Relaxed structures from a DFT study of the ligand transfer F* + Ga(CH3)3 → CH3* + GaF(CH3)2, which hands CH3 to a top Zn atom (originally bonded to 4 F and 1 O) on fluorinated wurtzite ZnO(10-10), with 11.9 F per nm²

They can include metastable forms and reference structures, such as a clean host or a free molecule. Learned potentials proposed many of the starting structures, and made any amorphous part.

A slab (C3F32GaH9O48Zn64), relaxed in r2SCAN+rVV10 with the first 72 atoms held:
157
Lattice="12.232 0 0 -5.4269 10.9622 0 0 0 30" pbc="T T F"
F 7.604 2.604 6
F 3.189 5.344 6
F -1.225 8.085 6
F 6.592 10.825 6
F 5.708 0.108 6.566
F 1.293 2.848 6.566
F 9.11 5.589 6.566
F 4.696 8.329 6.566
Zn 0.763 1.065 7.164
Zn 8.58 3.806 7.164
Zn 4.166 6.546 7.164
Zn -0.249 9.287 7.164
Zn 6.806 1.475 7.353
Zn 2.391 4.216 7.353
Zn -2.023 6.957 7.353
Zn 5.794 9.697 7.353
O 2.419 0.333 7.753
O 10.237 3.073 7.753
O 5.822 5.814 7.753
O 1.407 8.554 7.753
F 8.484 0.379 7.923
F 4.069 3.119 7.923
F -0.345 5.86 7.923
F 7.472 8.6 7.923
O 11.643 0.29 8.563
Zn 10.093 1.431 8.645
O 7.228 3.031 8.563
Zn 5.678 4.171 8.645
O 2.813 5.771 8.563
Zn 1.264 6.912 8.645
O -1.601 8.512 8.563
Zn -3.151 9.652 8.645
Zn 3.641 1.34 8.679
Zn -0.774 4.081 8.679
Zn 7.043 6.822 8.679
Zn 2.629 9.562 8.679
F 5.519 0.695 8.988
F 1.105 3.436 8.988
F 8.922 6.176 8.988
F 4.507 8.917 8.988
Zn 12.2 0.006 10.413
Zn 7.785 2.747 10.413
Zn 3.371 5.487 10.413
Zn -1.044 8.228 10.413
O 9.46 1.704 10.505
O 5.045 4.444 10.505
O 0.63 7.185 10.505
O -3.784 9.925 10.505
O 3.331 1.725 10.573
O -1.083 4.466 10.573
O 6.734 7.206 10.573
O 2.319 9.947 10.573
Zn 6.114 0.017 10.766
Zn 1.699 2.757 10.766
Zn -2.716 5.498 10.766
Zn 5.102 8.238 10.766
Zn 9.171 0.023 11.44
Zn 10.832 2.724 11.447
Zn 4.756 2.763 11.44
Zn 0.342 5.504 11.44
Zn 6.417 5.465 11.447
Zn -4.073 8.244 11.44
Zn 2.002 8.205 11.447
Zn -2.412 10.946 11.447
O 0.27 1.677 11.48
O 6.446 1.766 11.519
O 8.087 4.417 11.48
O 2.031 4.507 11.519
O -2.384 7.247 11.519
O 3.673 7.158 11.48
O -0.742 9.898 11.48
O 5.433 9.988 11.519
O 2.503 0.303 13.347
O 8.619 0.354 13.303
Zn 0.804 1.306 13.332
O 10.281 3.008 13.311
O 4.257 3.149 13.311
Zn 8.616 4.056 13.34
O 5.908 5.796 13.338
O 7.673 8.626 13.307
Zn -0.204 9.56 13.348
Zn 6.965 1.417 13.378
Zn 2.569 4.173 13.387
O -0.156 5.839 13.371
Zn 4.21 6.811 13.35
Zn -1.81 6.901 13.364
O 1.45 8.48 13.353
Zn 5.994 9.644 13.364
Zn 7.349 6.865 14.026
Zn 3.895 1.423 14.095
O 1.142 3.049 14.15
Zn -0.506 4.07 14.065
Zn 2.883 9.569 14.062
O 5.53 0.354 14.225
O 8.984 5.819 14.191
O 4.556 8.585 14.171
O 11.68 0.337 14.346
O 7.249 3.088 14.321
O -1.571 8.57 14.328
Zn 9.979 1.339 14.358
Zn 5.572 4.141 14.434
O 2.894 5.822 14.354
Zn -3.244 9.615 14.425
Zn 1.205 6.814 14.487
F 6.801 7.575 15.816
F 3.297 2.145 15.869
F -1.347 4.197 15.877
F 2.218 10.073 15.884
Zn 4.924 8.209 16.043
Zn 5.819 0.005 16.117
Zn 1.408 2.779 16.082
Zn 9.264 5.421 16.058
Zn 0.097 0.114 16.206
O 9.329 1.559 16.18
Zn 7.821 2.785 16.18
Zn -0.973 8.348 16.178
O 5.123 4.45 16.292
Zn 3.466 5.485 16.292
O 0.603 7.246 16.348
O -3.78 9.934 16.283
F 1.507 4.706 16.378
F -2.55 7.211 16.813
F 6.233 1.757 16.888
O 3.655 7.253 16.939
F 5.306 9.976 16.901
O 0.183 1.796 17.052
O 8.161 4.387 17.103
O -0.771 9.951 17.117
Zn 10.681 2.488 17.383
Zn 8.051 8.338 17.444
Zn 9.045 0.103 17.482
Zn 2.049 8.093 17.464
Zn 4.564 2.96 17.611
Zn 6.489 5.141 17.646
Zn 0.15 5.766 17.558
Zn -2.429 10.69 17.69
F 3.193 4.435 18.214
F 7.017 6.929 18.238
F 3.521 1.476 18.319
H -1.982 4.433 18.306
F 2.575 9.736 18.355
F 9.826 1.364 18.738
C -0.963 4.627 18.681
F -3.367 9.418 18.83
H -0.399 3.697 18.857
F 5.752 3.846 18.886
F 1.6 6.62 18.854
H 4.666 7.139 19.224
H -1.127 5.043 19.677
Ga 2.898 5.447 19.856
C 4.377 6.65 20.154
H 1.531 3.36 20.294
H 5.237 6.112 20.555
C 1.796 4.234 20.889
H 4.087 7.42 20.871
H 0.883 4.722 21.229
H 2.345 3.893 21.768

A slab (C3F32GaH9O48Zn64), relaxed in r2SCAN+rVV10 with the first 72 atoms held:
157
Lattice="12.232 0 0 -5.4269 10.9622 0 0 0 30" pbc="T T F"
F 7.604 2.604 6
F 3.189 5.344 6
F -1.225 8.085 6
F 6.592 10.825 6
F 5.708 0.108 6.566
F 1.293 2.848 6.566
F 9.11 5.589 6.566
F 4.696 8.329 6.566
Zn 0.763 1.065 7.164
Zn 8.58 3.806 7.164
Zn 4.166 6.546 7.164
Zn -0.249 9.287 7.164
Zn 6.806 1.475 7.353
Zn 2.391 4.216 7.353
Zn -2.023 6.957 7.353
Zn 5.794 9.697 7.353
O 2.419 0.333 7.753
O 10.237 3.073 7.753
O 5.822 5.814 7.753
O 1.407 8.554 7.753
F 8.484 0.379 7.923
F 4.069 3.119 7.923
F -0.345 5.86 7.923
F 7.472 8.6 7.923
O 11.643 0.29 8.563
Zn 10.093 1.431 8.645
O 7.228 3.031 8.563
Zn 5.678 4.171 8.645
O 2.813 5.771 8.563
Zn 1.264 6.912 8.645
O -1.601 8.512 8.563
Zn -3.151 9.652 8.645
Zn 3.641 1.34 8.679
Zn -0.774 4.081 8.679
Zn 7.043 6.822 8.679
Zn 2.629 9.562 8.679
F 5.519 0.695 8.988
F 1.105 3.436 8.988
F 8.922 6.176 8.988
F 4.507 8.917 8.988
Zn 12.2 0.006 10.413
Zn 7.785 2.747 10.413
Zn 3.371 5.487 10.413
Zn -1.044 8.228 10.413
O 9.46 1.704 10.505
O 5.045 4.444 10.505
O 0.63 7.185 10.505
O -3.784 9.925 10.505
O 3.331 1.725 10.573
O -1.083 4.466 10.573
O 6.734 7.206 10.573
O 2.319 9.947 10.573
Zn 6.114 0.017 10.766
Zn 1.699 2.757 10.766
Zn -2.716 5.498 10.766
Zn 5.102 8.238 10.766
Zn 9.171 0.023 11.44
Zn 10.832 2.724 11.447
Zn 4.756 2.763 11.44
Zn 0.342 5.504 11.44
Zn 6.417 5.465 11.447
Zn -4.073 8.244 11.44
Zn 2.002 8.205 11.447
Zn -2.412 10.946 11.447
O 0.27 1.677 11.48
O 6.446 1.766 11.519
O 8.087 4.417 11.48
O 2.031 4.507 11.519
O -2.384 7.247 11.519
O 3.673 7.158 11.48
O -0.742 9.898 11.48
O 5.433 9.988 11.519
O 2.482 0.294 13.338
O 8.637 0.352 13.311
O 10.298 3.01 13.323
O 4.246 3.155 13.3
Zn 8.623 4.04 13.325
O 5.882 5.804 13.329
O 1.457 8.475 13.339
O 7.683 8.621 13.315
Zn 0.814 1.352 13.355
Zn 6.998 1.426 13.361
Zn 2.568 4.183 13.384
O -0.176 5.832 13.367
Zn 4.188 6.821 13.355
Zn -1.836 6.907 13.386
Zn -0.211 9.533 13.351
Zn 6.003 9.635 13.362
Zn 3.921 1.386 14.007
Zn 7.33 6.868 14.037
Zn -0.521 4.083 14.112
Zn 2.878 9.57 14.059
O 5.564 0.351 14.155
O 1.157 3.101 14.236
O 8.953 5.793 14.163
O 4.551 8.585 14.191
O 11.677 0.346 14.309
O 7.256 3.086 14.329
Zn 9.988 1.342 14.369
Zn 5.583 4.136 14.398
O 2.843 5.837 14.371
O -1.53 8.547 14.373
Zn -3.206 9.588 14.445
Zn 1.145 6.847 14.48
F 3.381 1.982 15.812
F 6.741 7.536 15.821
F -1.356 4.276 15.936
F 2.147 9.976 15.876
Zn 5.811 0.043 16.047
Zn 9.161 5.389 16.04
Zn 1.538 2.788 16.142
Zn 4.913 8.255 16.078
Zn 0.103 0.123 16.156
O 9.349 1.61 16.189
Zn 7.811 2.796 16.197
O 5.122 4.468 16.248
Zn 3.557 5.62 16.214
Zn -0.997 8.299 16.325
O -3.814 9.925 16.27
O 0.653 7.209 16.359
F -2.756 7.25 16.546
F 6.209 1.78 16.887
F 5.311 10.023 16.907
O 0.2 1.811 16.957
O 3.674 7.298 17.038
O -0.853 10.048 16.986
F 2.385 4.255 17.073
O 8.113 4.382 17.166
Zn 10.747 2.577 17.359
Zn 4.478 2.959 17.45
Zn 2.08 8.236 17.432
Zn 9.137 0.221 17.543
Zn 8.032 8.357 17.47
Zn -2.479 10.748 17.649
Zn 6.437 5.164 17.674
Zn 0.135 6.043 17.836
F 3.384 1.581 18.275
F 6.983 6.951 18.262
F 2.639 9.888 18.351
H 0.062 3.582 18.506
H -1.618 4.357 18.473
F -1.186 7.618 18.479
C -0.546 4.465 18.727
F 9.914 1.503 18.762
F 5.368 4.016 18.817
F -3.421 9.509 18.831
F 1.261 7.425 19.077
H 0.269 10.516 19.158
H -0.536 4.568 19.813
Ga -0.303 8.214 20.086
C -0.086 10.135 20.112
H -1.044 10.605 20.346
H 0.625 10.415 20.891
H -1.569 6.288 21.155
C -0.691 6.872 21.433
H 0.156 6.195 21.549
H -0.885 7.343 22.397

A slab (CF31H3O48Zn64), relaxed in r2SCAN+rVV10 with the first 72 atoms held:
147
Lattice="12.232 0 0 -5.4269 10.9622 0 0 0 30" pbc="T T F"
F 7.604 2.604 6
F 3.189 5.344 6
F -1.225 8.085 6
F 6.592 10.825 6
F 5.708 0.108 6.566
F 1.293 2.848 6.566
F 9.11 5.589 6.566
F 4.696 8.329 6.566
Zn 0.763 1.065 7.164
Zn 8.58 3.806 7.164
Zn 4.166 6.546 7.164
Zn -0.249 9.287 7.164
Zn 6.806 1.475 7.353
Zn 2.391 4.216 7.353
Zn -2.023 6.957 7.353
Zn 5.794 9.697 7.353
O 2.419 0.333 7.753
O 10.237 3.073 7.753
O 5.822 5.814 7.753
O 1.407 8.554 7.753
F 8.484 0.379 7.923
F 4.069 3.119 7.923
F -0.345 5.86 7.923
F 7.472 8.6 7.923
O 11.643 0.29 8.563
Zn 10.093 1.431 8.645
O 7.228 3.031 8.563
Zn 5.678 4.171 8.645
O 2.813 5.771 8.563
Zn 1.264 6.912 8.645
O -1.601 8.512 8.563
Zn -3.151 9.652 8.645
Zn 3.641 1.34 8.679
Zn -0.774 4.081 8.679
Zn 7.043 6.822 8.679
Zn 2.629 9.562 8.679
F 5.519 0.695 8.988
F 1.105 3.436 8.988
F 8.922 6.176 8.988
F 4.507 8.917 8.988
Zn 12.2 0.006 10.413
Zn 7.785 2.747 10.413
Zn 3.371 5.487 10.413
Zn -1.044 8.228 10.413
O 9.46 1.704 10.505
O 5.045 4.444 10.505
O 0.63 7.185 10.505
O -3.784 9.925 10.505
O 3.331 1.725 10.573
O -1.083 4.466 10.573
O 6.734 7.206 10.573
O 2.319 9.947 10.573
Zn 6.114 0.017 10.766
Zn 1.699 2.757 10.766
Zn -2.716 5.498 10.766
Zn 5.102 8.238 10.766
Zn 9.171 0.023 11.44
Zn 10.832 2.724 11.447
Zn 4.756 2.763 11.44
Zn 0.342 5.504 11.44
Zn 6.417 5.465 11.447
Zn -4.073 8.244 11.44
Zn 2.002 8.205 11.447
Zn -2.412 10.946 11.447
O 0.27 1.677 11.48
O 6.446 1.766 11.519
O 8.087 4.417 11.48
O 2.031 4.507 11.519
O -2.384 7.247 11.519
O 3.673 7.158 11.48
O -0.742 9.898 11.48
O 5.433 9.988 11.519
O 2.489 0.303 13.343
O 8.634 0.36 13.303
O 10.279 3.012 13.312
O 4.247 3.139 13.305
Zn 8.616 4.063 13.343
O 5.893 5.792 13.34
Zn 4.203 6.819 13.349
O 1.457 8.483 13.343
O 7.675 8.619 13.309
Zn -0.207 9.546 13.348
Zn 0.811 1.349 13.353
Zn 6.979 1.413 13.376
Zn 2.57 4.165 13.379
O -0.176 5.835 13.351
Zn -1.831 6.898 13.373
Zn 6.001 9.646 13.365
Zn 7.336 6.864 14.037
Zn 3.916 1.391 14.059
Zn -0.533 4.086 14.085
Zn 2.891 9.571 14.052
O 5.549 0.34 14.214
O 1.14 3.1 14.217
O 8.97 5.816 14.211
O 4.561 8.58 14.184
O 11.687 0.347 14.33
O 7.245 3.088 14.322
O 2.861 5.825 14.344
O -1.554 8.553 14.349
Zn 9.988 1.344 14.369
Zn 5.57 4.128 14.415
Zn -3.226 9.6 14.428
Zn 1.169 6.827 14.462
F 3.325 2.079 15.833
F 6.778 7.56 15.822
F -1.361 4.24 15.893
F 2.248 10.096 15.857
Zn 1.462 2.825 16.133
Zn 9.239 5.434 16.096
Zn 4.913 8.252 16.074
Zn 0.424 10.919 16.104
Zn 0.123 0.119 16.184
O 9.358 1.605 16.191
Zn 7.848 2.809 16.176
Zn 3.513 5.592 16.209
Zn -0.911 8.269 16.205
O 5.053 4.422 16.27
O 0.638 7.13 16.322
O -3.786 9.909 16.273
F -2.556 7.211 16.846
F 6.254 1.737 16.871
F 5.315 10.015 16.891
O 0.209 1.798 17.014
F 1.989 4.517 16.954
O 3.69 7.272 17.018
O 8.065 4.427 17.103
O -0.775 9.923 17.076
Zn 10.732 2.506 17.412
Zn 9.068 0.153 17.493
Zn 4.59 2.858 17.46
Zn 8.027 8.33 17.459
Zn 2.078 8.081 17.598
Zn 6.399 5.168 17.669
Zn -2.424 10.658 17.668
Zn 0.251 5.804 17.757
F 3.498 1.486 18.26
H -1.867 4.346 18.33
F 6.946 6.949 18.251
F 2.568 9.823 18.332
C -0.841 4.5 18.713
F 9.861 1.391 18.754
H -0.259 3.57 18.804
F 5.419 3.956 18.823
F -3.397 9.437 18.822
F 1.234 7.021 18.929
H -1.006 4.818 19.746
